GaLa6Sb2 (P-62m) by r²SCAN+rVV10 -> intraband plasma frequency 1.60 eV, √⟨v_F²⟩ 2.41 ×10⁵ m/s, ρ_0λ product 53.8 ×10⁻¹⁶ Ω m², minimum unscreened plasma frequency 1.25 eV, largest principal plasma frequency 2.13 eV, product of bulk resistivity and mean free path (ρ_0λ) along the optimal axis 33.5 ×10⁻¹⁶ Ω m²
Rb3Pm3PaS8 (R-3m) by r²SCAN+rVV10 -> energy separation to the next valence band of the same spin 2.25 eV, separation of the valence-band edges of the two spin channels 2.28 eV